Simulation summary

At the GGA-PBEsol level, N4Si2Zr [Pm, No. 6] shows an average distance from the Zr site to its 4 nearest neighbors of 2.022 angstrom. According to GGA-PBE, Zr3Si3N8 [Pm] has an average distance from the Zr site to its 4 nearest neighbors of 2.054 angstrom. According to GGA-PBE, GeO6SiZr [P2, No. 3] has an average distance from the Zr site to its 4 nearest neighbors of 1.949 angstrom. At the r2SCAN meta-GGA level, Ge2N8SiZr3 [Pm, No. 6] shows an average distance from the Zr site to its 4 nearest neighbors of 2.054 angstrom.